Calculated properties

HSE06 ΔSCF on r2SCAN+rVV10 geometries run on hydroxyl-terminated wurtzite ZnO(0001) with bridging OH at a surface density of 5.6 nm⁻², surface Zn atom (bonded to 4 O; 1.3 Å below the adsorbate-free surface's top heavy atom; one of 2 alike) beside the adsorbed product of the step O-ZnEt* + N2O → O-Zn(OEt)* + N2 (earlier: ZnEt2 binds at O-H and loses Et as C2H6), adsorbed at an areal density of 0.92/nm² (remark: its lab check passed, but had no case like this; the slab has an unscreened polarization field; the slab's own field lowers the top's lines by roughly 0.2 eV against the substrate's; its calibration, in a metal, may not carry over; the product may have lower forms) finished: Zn 2p3/2 binding energy (referenced to the vacuum level of the adsorbate-free surface, calibrated to one measured line) = 1024.53 eV